{"formula": "cesium manganese actinium bromide CsMnAcBr6", "sg": "P-31c", "xc": "r2SCAN+U+rVV10", "Mn quadrupolar coupling constant CQ (absolute value) [MHz]": 4.68, "highest Mn NQR frequency [MHz]": 1.40, "main component Vzz of the EFG tensor at Ac [×10²¹ V/m²]": 8.90, "(Vxx − Vyy)/Vzz at the Ac site": 0.00, "main component Vzz of the EFG tensor at Br [×10²¹ V/m²]": 9.40, "(Vxx − Vyy)/Vzz at the Br site": 0.90}
{"formula": "intermetallic Hf2Ta2Ir", "sg": "I4/mmm", "xc": "DFT (r2SCAN)", "Ta quadrupolar coupling constant CQ (absolute value) [MHz]": 1492, "highest Ta NQR frequency [MHz]": 320}